Calculated properties

## Mo$_{7}$Cr (R$\bar{3}$m)
r²SCAN results
density: 9.82 g/cm³
energy above competing phases: 59 meV/atom
cohesive energy: 5.29 eV/atom
states at Fermi level: 0.41 per eV per atom

## CuGe$_{2}$As$_{3}$ (Cc)
r2SCAN+rVV10 results
density: 5.53 g/cm³
energy above competing phases: -8 meV/atom
cohesive energy: 3.63 eV/atom

## Y2HgTl (Fm-3m)
r²SCAN results
shear modulus: 26 GPa
Young's modulus: 69 GPa

## Zn$_{3}$Te$_{2}$Se (Cc)
the study of doping limits (r2SCAN+rVV10, against HSE06's band edges) results
n-type doping limit below the conduction-band bottom: 0.292 eV
p-type doping limit above the valence-band top: -0.53 eV